According to r²SCAN, from the optical spectrum, sodium barium nitride (Na3Ba2N) (P-3m1, trigonal) has a Drude plasma energy ħω_p of 3.45 eV.

At the an independent-particle absorption spectrum (r²SCAN+rVV10, shifted to HSE06's gap) level, KSbP2S6 (P2_1, monoclinic) shows an absorption onset (α = 1 μm⁻¹) of 3.30 eV, a static birefringence Δn (IPA) of 0.167, a spread in the absorption edge across light polarizations of 0.09 eV, a static refractive index in the independent-particle approximation of 2.45, an ion-clamped dielectric constant within the independent-particle approximation (IPA) of 6.00 and a theoretical blueshift of the optical absorption onset from the electronic band gap of 0.20 eV.

According to rev-vdW-DF2, tungsten molybdenum selenide (WMoSe4) (Pmma, orthorhombic) has a magnetization M of 0.0 Bohr magnetons per atom.

At the r²SCAN+rVV10 level, MgSc2S4 (Fd-3m) shows a G-modulus of 29 GPa and an elastic modulus (E) of 76 GPa.

At the optB86b-vdW level, tantalum niobium sulfide (TaNbS4) (R3m, rhombohedral) shows a magnetization M of 0.0 Bohr magnetons per atom.

At the an optimally tuned hybrid (PBE-based) level, silver niobium oxide (AgNbO3) (Pmc2_1, orthorhombic) shows a tuned amount of Fock exchange in the short range of 42.8 % and a spread of the Wannier function used for tuning of 0.73 Å².

According to a photodiode's simulation (drift-diffusion, with HSE06's gap and carriers and r²SCAN's spectrum), ZnGa6SiAs8 (F-43m, cubic) (wavelength: 850, thickness: 600, diameter: 5, bias: 1.2, gap: HSE06, bands: hse06) has a photodiode f_3dB of 62.44 GHz, a QE at 850 nm of 54 %, a bandwidth × quantum efficiency of 33.99 GHz and a saturation current density J_sat of 16967.6 A/cm².

According to HSE06, TaBP2O9 (I-4c2, tetragonal) has a theoretical direct band gap of 5.21 eV.

According to r2SCAN, Li3BC2 (C2/m, monoclinic) has a density ρ of 1.61 g/cm^3, a formation energy ΔE_cp relative to the most competing phases of 66 meV/atom, an E_coh of 4.55 eV atom⁻¹ and a D(E_F) of 0.13 per eV per atom.

At the r2SCAN level, TbBO3 (C2/c) shows a G-modulus of 104 GPa and an elastic modulus (E) of 261 GPa.

According to PET-MAD corrected by r²SCAN+rVV10, Cs3AgZnGaSb3 (P-6, hexagonal) (temperature: 800) has a thermal expansion anisotropy (α_max − α_min along the cell axes) from 300 K to 800 K in MD with a DFT-corrected potential of 31.0 10⁻⁶/K.

At the r2SCAN level, intermetallic Zr6Os2Ir (I4/mmm, tetragonal) shows a magnetization M of 0.0 Bohr magnetons per atom.

At the r2SCAN level, cubic HfW2O8 shows a bulk modulus of 103 GPa. Experiment gives it a bulk modulus of 69 GPa (α, 298 K).

According to Boltzmann equation in r²SCAN+U, Co4Mn5O10 (Cc) (temperature: 300) has a mean relative phonon linewidth at room temperature (BTE, r2SCAN+U) of 1.95 % and a proportion of κ_lat due to intermode phonon tunnelling at room temperature (Boltzmann transport, r²SCAN+U) of 12.91 %.

At the r²SCAN+rVV10 level, lithium copper mercury germanide (Li8Cu3HgGe4) (P-43m, cubic) shows an atomic volume of 14 Å3/atom.

According to r2SCAN, the (100) surface of intermetallic CoZnIn2 (P4_2/mnm, tetragonal) (nonmagnetic calculation) has a surface energy σ of 1.1 J/m^2.

According to r²SCAN, with independent particles, intermetallic Sc15Ru20In4Ga (I4/m, tetragonal) (gap: HSE06, wavelength: 365, period: 100, width: 30, height: 150) has an optical constant n of the film at a wavelength of 365 nm of 3.51 and a k_film(365 nm) of 2.60.

At the r2SCAN level, sodium gold oxide (NaAuO2) (C2/m, monoclinic) shows an atomic volume of 13 Å3/atom.

At the HSE06 level, ZrTiRu2Rh2Al2 (P4mm, tetragonal) shows a formation energy from the elements of -1.2 eV atom⁻¹.

According to r2SCAN, intermetallic PtBe3Al2 (R3m, rhombohedral) has a G-modulus of 55 GPa and an elastic modulus (E) of 147 GPa.

At the HSE06 level, gallium niobium sulfide (GaNb3S6) (P6_322, hexagonal) shows a magnetization M of 0.0 Bohr magnetons per atom.

At the PBEsol, with the gap widened to HSE06's level, half-Heusler LuNiSb (F-43m, cubic) (carriers: holes) shows a high-frequency dielectric constant with the band gap corrected to the HSE06 value of 18.0 and a static dielectric constant ε_0 with a scissor correction to the HSE06 gap of 21.0.

According to HSE06, Hg4As3P5 (P1, triclinic) has a theoretical direct band gap of 0.94 eV.

At the strained cells' stresses (r²SCAN) level, indium gallium telluride (InGaTe5) (I-4, tetragonal) (temperature: 600, bands: hse06, carriers: electrons, doping: 19) shows a longitudinal elastic constant supplied to AMSET of 38 GPa.

According to r²SCAN with spin-orbit coupling, Ba6CoSc2Ta3O18 (R-3m) has an E_g (r2SCAN+SOC) of 2.43 eV.

According to r2SCAN, TiV3Mn6Fe8Si6 (P-3m1, trigonal) has a magnetization M of 0.2 Bohr magnetons per atom.

According to r²SCAN+rVV10, KNaMg2H2F4 (Immm, orthorhombic) has a magnetization M of 0.0 Bohr magnetons per atom.

At the r2SCAN level, Cu3BS4 (I-42m, tetragonal) shows a density ρ of 4.37 g/cm^3, a formation energy ΔE_cp relative to the most competing phases of -18 meV/atom, an E_coh of 4.10 eV atom⁻¹ and a D(E_F) of 0.59 per eV per atom.

According to Boltzmann equation in PET-MAD, on a structure that the potential relaxed and DFT didn't, magnesium beryllium palladium telluride (MgBe5Pd2Te8) (P-4m2, tetragonal) (temperature: 300) has a wave-like tunneling fraction of κ_L at room temperature from the Boltzmann transport equation with a machine learning potential of 1.20 %, a relative weight of the four-phonon channel in the scattering of phonons that carry heat, from MLIP-based Boltzmann transport at room temperature of 8.2 %, a cutoff MFP giving half of the total lattice thermal conductivity at room temperature by the BTE with a machine-learned force field of 48.3 nm, a κ_L along a at room temperature (MLIP, BTE) of 13.58 W m-1 K-1, a MLIP-based phonon thermal conductivity in the b direction at room temperature from Boltzmann transport theory of 13.58 W m-1 K-1 and a c-axis lattice thermal conductivity at room temperature from the Boltzmann transport equation with a machine-learned potential of 2.84 W m-1 K-1.

According to r2SCAN, lanthanum magnesium niobium nitride (LaMg2NbN4) (Pmn2_1, orthorhombic) has a κ_lat along the highest-conductivity axis (T = 300 K, r²SCAN) of 11.91 W m-1 K-1.

At the Meep, on r²SCAN level, Sc2TiN3 (Immm) shows a dense L/S contrast of the mask of 99.1 % and a mask-induced best-focus difference between two pitches of 6.3 nm.

According to r2SCAN, manganese gallium germanide (Mn4Ga3Ge) (I4/mmm, tetragonal) has a maximum on-site magnetic moment of 3.42 μ_B, a magnetization of 0.00 T, a magnitude of the spin polarization at the Fermi level of 0.00 % and an energy of the lowest non-ferromagnetic order relative to the ferromagnetic state of -114 meV per magnetic atom.